Simulation summary

Compound  Theory  Remark  Result
isolated Sn adatom at the B-type step (triangular microfacet) on Ir(111)  r²SCAN+rVV10  this method missed its lab check on barriers; the program warned about an electronic state  migration barrier on the upper terrace, by hopping 0.155 eV; step-edge diffusion barrier (hopping along the step's foot) 0.463 eV; Ea for step descent by hopping (initial state at the upper step edge) 0.422 eV; ES barrier for descent by hopping, E_saddle(step) − E_saddle(terrace) 0.198 eV
a single Ta adatom at a B step (with a triangular microfacet) of Rh(111)  RPBE  the same calculation in r2SCAN+rVV10 missed its lab check on barriers; the adatom is metastable, as it's lower once it enters or rearranges the surface; it may sink or react before it hops  migration barrier on the upper terrace, by hopping 0.386 eV; step-edge diffusion barrier (hopping along the step's foot) 0.429 eV; Ea for step descent by hopping (initial state at the upper step edge) 0.820 eV; ES barrier for descent by hopping, E_saddle(step) − E_saddle(terrace) 0.926 eV; descent saddle-point energy for the exchange mechanism, relative to the upper-edge adsorption site 0.048 eV; ES barrier for descent by exchange, E_saddle(step) − E_saddle(terrace) 0.154 eV
a single Cu adatom at a close-packed step of Nb(110)  PBEsol  the same calculation in r2SCAN+rVV10 missed its lab check on barriers  migration barrier on the upper terrace, by hopping 0.298 eV; step-edge diffusion barrier (hopping along the step's foot) 0.347 eV; Ea for step descent by hopping (initial state at the upper step edge) 0.639 eV; ES barrier for descent by hopping, E_saddle(step) − E_saddle(terrace) 0.454 eV; descent saddle-point energy for the exchange mechanism, relative to the upper-edge adsorption site 0.799 eV; ES barrier for descent by exchange, E_saddle(step) − E_saddle(terrace) 0.614 eV
lone Cu adatom at a square-microfaceted A step on Mg(0001)  r²SCAN+rVV10  this method missed its lab check on barriers; the adatom is metastable, as it's lower once it enters or rearranges the surface  migration barrier on the upper terrace, by hopping 0.049 eV; step-edge diffusion barrier (hopping along the step's foot) 0.562 eV; Ea for step descent by hopping (initial state at the upper step edge) 0.353 eV; ES barrier for descent by hopping, E_saddle(step) − E_saddle(terrace) 0.257 eV; descent saddle-point energy for the exchange mechanism, relative to the upper-edge adsorption site 0.002 eV; ES barrier for descent by exchange, E_saddle(step) − E_saddle(terrace) -0.094 eV
isolated Ni adatom at the B-type step (triangular microfacet) on Os(0001)  PBEsol  the same calculation in r2SCAN+rVV10 missed its lab check on barriers  migration barrier on the upper terrace, by hopping 0.358 eV; step-edge diffusion barrier (hopping along the step's foot) 0.559 eV; Ea for step descent by hopping (initial state at the upper step edge) 0.467 eV; ES barrier for descent by hopping, E_saddle(step) − E_saddle(terrace) 0.152 eV
single Ni adatom at a densely packed step edge of V(110)  PBEsol  the same calculation in r2SCAN+rVV10 missed its lab check on barriers; the adatom is metastable, as it's lower once it enters or rearranges the surface  migration barrier on the upper terrace, by hopping 0.323 eV; step-edge diffusion barrier (hopping along the step's foot) 0.358 eV; Ea for step descent by hopping (initial state at the upper step edge) 1.195 eV; ES barrier for descent by hopping, E_saddle(step) − E_saddle(terrace) 1.001 eV; descent saddle-point energy for the exchange mechanism, relative to the upper-edge adsorption site 0.324 eV; ES barrier for descent by exchange, E_saddle(step) − E_saddle(terrace) 0.131 eV
lone Zn adatom at a square-microfaceted A step on Cu(111)  r²SCAN+rVV10  this method missed its lab check on barriers  migration barrier on the upper terrace, by hopping 0.056 eV; step-edge diffusion barrier (hopping along the step's foot) 0.280 eV; Ea for step descent by hopping (initial state at the upper step edge) 0.298 eV; ES barrier for descent by hopping, E_saddle(step) − E_saddle(terrace) 0.236 eV; descent saddle-point energy for the exchange mechanism, relative to the upper-edge adsorption site 0.386 eV; ES barrier for descent by exchange, E_saddle(step) − E_saddle(terrace) 0.324 eV
single Zr adatom at a densely packed step edge of Pt(100)  r²SCAN+rVV10  this method missed its lab check on barriers; the adatom is metastable, as it's lower once it enters or rearranges the surface; the program warned about an electronic state  migration barrier on the upper terrace, by hopping 1.429 eV; Ea for step descent by hopping (initial state at the upper step edge) 1.754 eV; ES barrier for descent by hopping, E_saddle(step) − E_saddle(terrace) 0.707 eV; descent saddle-point energy for the exchange mechanism, relative to the upper-edge adsorption site 0.469 eV; ES barrier for descent by exchange, E_saddle(step) − E_saddle(terrace) -0.578 eV
single Ni adatom at a densely packed step edge of Ag(100)  r²SCAN+rVV10  this method missed its lab check on barriers; the adatom is metastable, as it's lower once it enters or rearranges the surface; functionals disagree on its spin  migration barrier on the upper terrace, by hopping 0.695 eV; step-edge diffusion barrier (hopping along the step's foot) 0.454 eV; Ea for step descent by hopping (initial state at the upper step edge) 0.880 eV; ES barrier for descent by hopping, E_saddle(step) − E_saddle(terrace) 0.232 eV; descent saddle-point energy for the exchange mechanism, relative to the upper-edge adsorption site 0.318 eV; ES barrier for descent by exchange, E_saddle(step) − E_saddle(terrace) -0.329 eV
isolated Pd adatom at the B-type step (triangular microfacet) on Ru(0001)  r²SCAN+rVV10  this method missed its lab check on barriers; the program warned about an electronic state; the slab's magnetism may be an artefact  migration barrier on the upper terrace, by hopping 0.212 eV; Ea for step descent by hopping (initial state at the upper step edge) 0.567 eV; descent saddle-point energy for the exchange mechanism, relative to the upper-edge adsorption site 1.021 eV; ES barrier for descent by exchange, E_saddle(step) − E_saddle(terrace) 0.855 eV